DFT results

r2SCAN meta-GGA predicts that La2 Ni1 O6 Tc1 [P2₁/c] has a largest atomic moment of 1.57 μB, a magnetisation of 0.00 T and a lead of parallel spins over the best other order of -119 meV per magnetic atom. PBEsol+DMFT at 600 K with a fixed double counting, paramagnetic gives O1 Ti6 [P3̄1m] a paramagnet's gap by DMFT of 0.0 eV, a mass enhancement by DMFT of 1.21, an electronic heat capacity coefficient γ by DMFT, per formula unit of 13.1 mJ/(mol K²), an instantaneous local moment by DMFT of 1.64 μB and a lasting local moment by DMFT of 0.11 μB. r2SCAN meta-GGA gives Ba1 Si2 Zr4 [P1̄] a density of 5.07 g/cm³, an energy above competing phases of 60 meV/atom, a cohesive energy of 5.53 eV/atom and a states at Fermi level of 0.53 per eV per atom. r2SCAN meta-GGA predicts that Cu2VO5 [C2/c] has a formation energy of -1.44 eV per atom. r2SCAN+U predicts that F6 Ni1 Pd2 [P2₁/c] has a density of 5.57 g/cm³ and an energy above competing phases of 55 meV/atom. r2SCAN meta-GGA gives Hf1 In1 N3 Zn1 [Pm] a formation energy of -0.75 eV per atom. r2SCAN+rVV10 gives Ag1 F2 Mo1 O4 P1 [P2₁/c] (remark: the magnetic order is undecided) a magnetic moment of 0.00 μB per atom. r2SCAN meta-GGA gives U2FeIr3 [P63/mmc] a shear modulus of 76 GPa and a Young's modulus of 202 GPa. r2SCAN+DMFT at 600 K with a fixed double counting predicts that Cu1 Mn2 Ni1 [I4/mmm] (double counting: fixed, bands: r2scan, kelvin: 600) has a magnetic ions' share of the states at the poorer edge of the gap by DMFT, taken as 0 if there is no gap or a wide band sets it of 0.00 % and a mean lasting moment of the Mn atoms by DMFT of 3.12 μB. r2SCAN meta-GGA predicts that BaZr(BO3)2 [R-3] has a density of 4.37 g/cm³, an energy above competing phases of -23 meV/atom and a cohesive energy of 6.89 eV/atom. r2SCAN meta-GGA predicts that Mn2 Si4 Sn3 [I4/mmm] has a volume of 17.5 Å³ per atom. r2SCAN+U gives Ca4 Co1 Ni3 O24 Si8 [P2] a magnetic moment of 0.03 μB per atom. r2SCAN meta-GGA predicts that Be1 Mn1 Pd1 [P4/mmm] has a volume of 12.4 Å³ per atom. r2SCAN meta-GGA gives As2 Fe3 Ga1 [R3̄m] (remark: the magnetic order is undecided) a largest atomic moment of 2.92 μB, a magnetisation of 0.99 T and a size of the spin polarisation at Fermi level of 27 %. diffusion Monte Carlo on cohesion (with LDA's fixed nodes) predicts that Be3 N3 Sc1 [P6₃/mmc] has a cohesive energy by diffusion Monte Carlo of 5.47 eV per atom. r2SCAN meta-GGA predicts that Hg1 O3 Pb1 [R3̄] has a density of 10.43 g/cm³, an energy above competing phases of 37 meV/atom, a cohesive energy of 3.06 eV/atom and a states at Fermi level of 0.05 per eV per atom. r2SCAN+rVV10 gives Bi5 Ru3 [P3̄] a density of 10.22 g/cm³, an energy above competing phases of 61 meV/atom, a cohesive energy of 4.04 eV/atom and a states at Fermi level of 0.42 per eV per atom. r2SCAN meta-GGA gives CaCl2F8 [P4/mcc] a formation energy of -1.60 eV per atom. r2SCAN+U predicts that Al2 Co5 Fe2 Li5 O14 [P2/m] has a magnetic moment of 0.00 μB per atom. r2SCAN+U gives F1 Mn1 O1 [P4̄2₁m] a formation energy of -2.31 eV per atom. r2SCAN+rVV10 predicts that Ba1 K1 O4 Sb1 [P4/nmm] has a magnetic moment of 0.00 μB per atom. HSE06 hybrid DFT gives Li1 N4 Si2 Ta1 [P6₃/mmc] a calculated band gap of 0.00 eV. r2SCAN meta-GGA gives Pt2NiGa [I4/mmm] (remark: the magnetic order is undecided) a largest atomic moment of 0.87 μB, a magnetisation of 0.00 T, a size of the spin polarisation at Fermi level of 0.00 % and a lead of parallel spins over the best other order of -3 meV per magnetic atom. r2SCAN+DMFT at 600 K with a fixed double counting, paramagnetic gives Fe3 Ni1 Y6 [Amm2] (double counting: fixed, bands: r2scan, kelvin: 600) a paramagnet's gap by DMFT of 0.0 eV.